Simulation summary

compound & case & functional & remark & result \\
\hline
amorphous 2:1:3 indium-gallium-zinc oxide & O atom (bonded to 2 In and 2 Zn; 3.29 Å from the defect) at an O vacancy (charge +2; the missing O was bonded to 2 In and 2 Zn; nearest metals In at 2.4 Å, In at 2.4 Å, Zn at 2.6 Å, Zn at 3.4 Å and Zn at 3.5 Å) & LAK on r2SCAN geometries & such values missed their lab check; a learned potential made the glass & ¹⁷O quadrupolar coupling constant C_Q 3.60 MHz \\
amorphous In-Ga mixed oxide with a molar In-to-Ga ratio of 1:1 & O atom (bonded to 2 In and 1 Ga; 2.90 Å from the defect) at an O vacancy holding one H (charge -1; as H on metal; the missing O was bonded to 3 In and 1 Ga; nearest metals Ga at 1.7 Å, In at 2.0 Å, In at 2.4 Å, In at 2.7 Å and In at 2.9 Å) & LAK on r2SCAN geometries & such values missed their lab check; a learned potential made the glass; the structure isn't a minimum in HSE06; it may ionize in a larger cell; metals trap two of the electrons, and in HSE06 such forms are almost never as stable as charge +1 & ¹⁷O quadrupolar coupling constant C_Q 4.68 MHz \\
amorphous In-Zn mixed oxide with a molar In-to-Zn ratio of 1:2 & O atom (bonded to 4 Zn; 3.03 Å from the defect) at two interstitial H from a split H2 (charge 0; as one H on metal and a hydroxyl; the metals nearest to either H are Zn at 1.6 Å, Zn at 2.4 Å, Zn at 2.4 Å, Zn at 2.5 Å and In at 2.6 Å) & LAK on r2SCAN geometries & such values missed their lab check; a learned potential made the glass & ¹⁷O quadrupolar coupling constant C_Q 2.10 MHz \\
amorphous 10:1:1 indium-gallium-zinc oxide & O atom (bonded to 4 In; 2.63 Å from the defect) at two interstitial H from a split H2 (charge 0; as one H on metal and a hydroxyl; the metals nearest to either H are In at 1.9 Å, In at 2.0 Å, In at 2.5 Å, In at 2.6 Å and In at 2.7 Å) & LAK on r2SCAN geometries & such values missed their lab check; a learned potential made the glass & ¹⁷O quadrupolar coupling constant C_Q 2.55 MHz \\
amorphous 1:4:1 indium-gallium-zinc oxide & O atom (bonded to 3 Ga at 1.87 to 2.14 Å), defect-free, melt-quenched sample 6 & DFT-r2SCAN & such values missed their lab check; a learned potential made the glass & ¹⁷O quadrupolar coupling constant C_Q 6.40 MHz; asymmetry η$_{Q}$ of the quadrupole coupling tensor 0.75 \\
amorphous 1:2:1 indium-gallium-zinc oxide & O atom (bonded to 1 In, 1 Ga and 1 Zn; 2.67 Å from the defect) at an O vacancy with one H 3.5 Å away (charge -1; as H on metal; the missing O was bonded to 1 In and 2 Ga; the metals nearest to the vacant site are In at 1.5 Å, Ga at 1.7 Å, In at 2.6 Å, Ga at 2.9 Å and Ga at 3.2 Å) & HSE06 on r2SCAN geometries & such values missed their lab check; a learned potential made the glass; metals trap two of the electrons, and in HSE06 such forms are almost never as stable as charge +1 & ¹⁷O quadrupolar coupling constant C_Q 5.81 MHz \\
amorphous Ga-Zn mixed oxide with a molar Ga-to-Zn ratio of 1:5 & O atom (bonded to 1 Ga and 2 Zn; 3.78 Å from the defect) at an O vacancy with one H 2.5 Å away (charge -1; as H on metal; the missing O was bonded to 1 Ga and 3 Zn; the metals nearest to the vacant site are Ga at 1.6 Å, Zn at 1.6 Å, Zn at 1.7 Å, Zn at 2.5 Å and Ga at 3.2 Å) & DFT-r2SCAN & such values missed their lab check; a learned potential made the glass; metals trap two of the electrons, and in HSE06 such forms are almost never as stable as charge +1 & ¹⁷O quadrupolar coupling constant C_Q 5.30 MHz; asymmetry η$_{Q}$ of the quadrupole coupling tensor 0.79 \\
amorphous In-Ga oxide (In:Ga = 1:2) & O atom (bonded to 3 In and 1 Ga; to 2 In and 1 Ga without the defect; 2.75 Å from the defect) at interstitial H (charge -1; as H on metal; nearest metals Ga at 1.7 Å, In at 1.9 Å, Ga at 3.0 Å, Ga at 3.3 Å and In at 3.3 Å) & HSE06 on r2SCAN geometries & such values missed their lab check; a learned potential made the glass; usually not the lowest form at this charge; the sign means little, as η is near 1 & ¹⁷O quadrupolar coupling constant C_Q 5.18 MHz \\